Calculated properties

HSE06 run on Al replacing Ga, with added F, close to the interface of the a-SiO2/a-InGaZnO4 heterostructure, model no. 2, within non-crystalline InGaZnO4, 2.3 Å from interface no. 1 (remark: one site in one model; a metastable level; the glass itself may hold the carrier; the passivant doesn't stay bonded at the defect; this method missed its lab check) finished: transition level above valence band of amorphous InGaZnO4 (0/-1) = 0.28 eV